Calculated properties

Crystal; Symmetry; Theory; Heat of formation [eV atom⁻¹]
Tl2CuVTe4; Fddd; r²SCAN+rVV10; -0.28
rhombohedral Sc2Zr3C5; R-3m; r2SCAN; -0.73
cubic Lu2Y2C3; I213; r²SCAN+rVV10; -0.47
Pb3CdRu4O14; Pmna; r2SCAN; -1.22
rhombohedral LuScO2; R-3m; r2SCAN; -3.14
monoclinic Zr12Au4C9Bi6; C2/m; r2SCAN; -0.72
VNi20Sn2B6; Fm-3m; r2SCAN; -0.29
tetragonal Mg6Zn5In2Sb2O18F2; I-4; r2SCAN; -2.22